We ran r2SCAN+rVV10 on MoO2Cl2 adsorbed on a full inhibitor layer of butanal (bound by butanal → C4H7O* + ½ H2; 3.8 per nm²), less one molecule per cell, on clean Ru(0001) surface (1.57 nm² supercell) and found that its minimum Mo(molecule)–Ru(surface) distance is 2.56 Å, its Δz of the precursor's Mo from the undisturbed layer's top heavy atom, positive above it is -2.3 Å and its sum of the Bader net atomic charges over the adsorbed molecule is -1.08 e.

We ran LC-ωPBE-D3(BJ)/SMD//B3LYP-D4 on the aqueous reaction H3PO4 + SiH(SiH3)3 → Si(SiH3)3(OP(O)(OH)2) + H2 (undissociated molecules at 1 mol/L in pure water, no explicit solvent) (remark: checked against only a few measurements) and found that its Gibbs free energy change for the reaction at 25 °C is -34.4 kJ/mol.

When AlMe2Cl adsorbed on fluorinated monoclinic ZrO2(001), with 7.5 bridging F per nm² (coverage 0.93 per nm², intact) is calculated with HSE06-D3//r2SCAN+rVV10 (remark: not checked against measurements), the ΔE_ads relative to ½ [Al(CH3)2Cl]2(g) is -1.44 eV.

When the reaction Si-H + HCl → Si-Cl + H2 of one molecule with one Si-H bond in hydrogenated amorphous silicon carbonitride (SiCN:H) with 39% H (modelled as Si36N22C28H54) (at one 1.49 Å bond picked as typical, with the attacked Si bonded to 2 H and 2 C, and the leaving H to 1 Si, with the molecule beside it, before it reacts) is calculated with r2SCAN+rVV10 (remark: the glass is a bond-switching model), the net Bader charge of the silicon atom under attack is 2.70 e, the Bader effective charge of the departing H atom is -0.66 e, the Bader charge on the Cl atom of the molecule is -0.49 e and the net atomic charge of the transferred H from Bader analysis is 0.40 e.

When the gas-phase dissociation WH2Cl → WHCl + H is calculated with PBE0-D3(BJ)//ωB97X-D3(BJ) (remark: not checked against measurements), the 0 K bond dissociation energy is 2.86 eV.

When NbCl* + H* → Nb* + HCl* on an Si-terminated NbSi₂(10-12) slab is calculated with harmonic transition-state theory on r2SCAN+rVV10//rev-vdW-DF2 (remark: the same calculation in rev-vdW-DF2 missed its lab check on barriers; the surface itself rearranges), the log10 of the reverse reaction rate per site in s⁻¹ at unit coverages and 300 °C is 7.5.

We ran transition-state theory on HSE06-D3(BJ)//r2SCAN+rVV10 on the etch step (*O)(*Si)(*SiF)SiF + HF(g) → (*O)(*Si)SiF2 + *SiHF (HF breaking the Si-Si dimer bond; O inserted in one of its back bonds) on Si(100)-(2×1), with one F on each dimer atom (1.18 nm² cell) (remark: r2SCAN+rVV10 missed its lab check on barriers) and found that its log10 reaction rate (s⁻¹ per free site, from gas, 1 Torr, 25 °C) is -18.7, its log10 reaction rate (s⁻¹ per free site, from gas, 1 Torr, 250 °C) is -9.3, its log10 reaction rate (s⁻¹ per free site, from gas, 1 Torr, 600 °C) is -4.2, its log base 10 of the per-second reaction rate constant of the adsorbed species at 25 °C is -13.8, its log base 10 of the per-second reaction rate constant of the adsorbed species at 250 °C is -2.8 and its log base 10 of the per-second reaction rate constant of the adsorbed species at 600 °C is 3.0.

When a Si dangling bond (backed by two Si and one O) near the interface of HfO2/SiO2 on Si(001) (0.6 Å into the Si from interface 1, the upper (001) face of Si against SiO2, total charge 0, reaction: Si-H → bare Si + H in a nearby bond) is calculated with HISS (remark: one path at one site in one model; the same calculation in HSE06 missed its lab check), the ΔE‡ (forward) is 3.36 eV.

When *AlH₂ → *AlH + *H over Rh(111) is calculated with harmonic transition-state theory on r2SCAN+rVV10//rev-vdW-DF2 (remark: the same calculation in rev-vdW-DF2 missed its lab check on barriers; the slab's lower magnetic state isn't used), the log10 of the reverse reaction rate per site in s⁻¹ at unit coverages and 300 °C is 12.8.

We ran ωB97M-V/SMD//B3LYP-D4 on the H₂PO₄⁻-assisted reaction Si(OSiH₃)₂(OH)-OSiH₃ + H2O (aq, Si-O cleavage, SiO₂ cluster model) (3 added explicit waters, c(etchant) = 1 mol/L, along the associative path) (remark: this method missed its lab check; the change with temperature is unreliable) and found that its Gibbs free energy barrier at 80 °C (largest rise from the reactants or any preceding minimum) is 70.6 kJ/mol, its log10 k (Eyring, per bond, k in s⁻¹, 80 °C, 1 M etchant) is 2.4, its Gibbs free energy barrier at 160 °C (largest rise from the reactants or any preceding minimum) is 89.0 kJ/mol and its log10 k (Eyring, per bond, k in s⁻¹, 160 °C, 1 M etchant) is 2.2.

We ran binary-encounter-Bethe (BEB) theory on Hartree-Fock orbitals with an ωB97M-V threshold on gaseous WHCl (name: chlorohydridotungsten) (remark: not checked against measurements; Hartree-Fock's electronic state may differ from DFT's) and found that its maximum total ionisation cross section by electron impact is 9.47 Å² and its electron ionization (EI) cross-section peak energy is 64 eV.

We ran PBEsol (partly with r2SCAN force constants) + T-matrix and Boltzmann transport on N on C's site in C (Fd-3m) (charge -1, no free-carrier scattering, 1e20 defects/cm³) (remark: the same calculation in r2SCAN missed its lab check on dopants that give free carriers; from a small supercell, whose images affect the defect strongly) and found that its average inverse relaxation time for phonon-defect scattering at 4 THz (mass term only) is 0.0013 ns⁻¹, its average inverse relaxation time for phonon-defect scattering at 6 THz (mass term only) is 0.0067 ns⁻¹, its average inverse relaxation time for phonon-defect scattering at 8 THz (mass term only) is 0.023 ns⁻¹, its average inverse relaxation time for phonon-defect scattering at 12 THz (mass term only) is 0.16 ns⁻¹, its average inverse relaxation time for phonon-defect scattering at 16 THz (mass term only) is 0.94 ns⁻¹ and its average inverse relaxation time for phonon-defect scattering at 24 THz (mass term only) is 2.6 ns⁻¹.

We ran PBEsol on the band of the umbrella of CH3 bonded to Si (3 modes per cell) at the reacting site after the step O-H* + SiMe3(NMe2) → O-SiMe3* + HNMe2 on a-Al₂O₃ with 7.2 surface OH sites per nm² (cell area 1.1 nm²) (remark: such values missed their lab check in r2SCAN+rVV10; one small patch, and a learned potential made the glass; the product may have lower forms) and found that its harmonic vibrational frequency (intensity-weighted average) is 1197 cm^-1.

When lithium- and silicon-codoped wurtzite AlN, with 2.08% and 4.17% of cation sites occupied, respectively (zero stress, one Al₄₅Si₂LiN₄₈ special quasirandom structure (SQS), single-domain) is calculated with LDA (remark: not checked against measurements), the elastic stiffness coefficient c11 (Voigt notation) is 389 GPa, the elastic stiffness coefficient c12 (Voigt notation) is 141 GPa, the elastic stiffness coefficient c13 (Voigt notation) is 111 GPa, the elastic stiffness coefficient c33 (Voigt notation) is 361 GPa and the elastic stiffness coefficient c44 (Voigt notation) is 114 GPa.

We ran r2SCAN+rVV10//rev-vdW-DF2 on the (0 0 1) RhSi surface (Pnma) (outer planes as cut: Rh/Rh/Si/Si at depths of 0.0/0.6/1.5/2.3 Å, axes: 5.6 × 3.1 × 6.4 Å) (remark: not checked against measurements) and found that its work function φ is 4.3 eV.

We ran CCSD(T)//PBE0-D3(BJ) on the gas-phase reaction TiCl3(NEt2) → TiCl3 + NEt2 (remark: not checked against measurements) and found that its BDE at 298 K is 323.6 kJ/mol.